First-principles data

[HSE06] (1 1 0) Ag8Zn2Ga surface (space group #12), 7.8 Å thick layer: work function = 4.1 eV
[PBEsol] (1 0 0) USbS surface (space group #129), 6.0 Å thick layer: work function = 3.9 eV
[LDA] Zr2TiSnTe8 (space group #10), two-dimensional structure, 1-layer slab: work function = 5.3 eV
[HSE06] (1 0 0) AuSb surface (space group #62), 12.3 Å thick layer: work function = 4.4 eV
[LDA] (1 0 0) PtPd5 surface (space group #12), 4.5 Å thick layer: work function = 5.6 eV
[r2SCAN] (11-20) AlSnO3 surface (space group #162), 7.5 Å thick layer (remark: doubtful: a missing or small moment may come from starting with too little spin, or none): work function = 3.9 eV
[PBEsol] CaScSe2 (space group R-3m), (11-20) surface, 7.9 Å film: work function = 2.9 eV
[HSE06] (1 1 0) MgIrCoAl surface (space group #216), 4.2 Å thick layer: work function = 3.8 eV
[BLYP] (1 0 0) Pt7Ag5 surface (space group #10), 17.8 Å thick layer: work function = 4.9 eV
[r²SCAN+rVV10] (0 1 0) Zr3Co2Ga4 surface (space group #12), 8.1 Å thick layer: work function = 4.3 eV
[r2SCAN] (1 0 1) NiAuSn4 surface (space group #123), 3.7 Å thick layer: work function = 4.3 eV
[SOGGA] Sc3Rh4Cu (space group R-3m), (10-10) surface, 6.4 Å film: work function = 3.9 eV
[GAM] (0 0 1) Ba2Cu4Zn5 surface (space group #12), 18.7 Å thick layer: work function = 3.0 eV
[r2SCAN] Pd2Bi (space group Cmc21), (110) surface, 10.1 Å film: work function = 4.3 eV
[PBEsol] (0 1 0) Au3Sb2 surface (space group #55), 12.6 Å thick layer: work function = 4.6 eV
[v2-sregTM] (11-20) Co2AgAl surface (space group #156), 8.1 Å thick layer: work function = 4.4 eV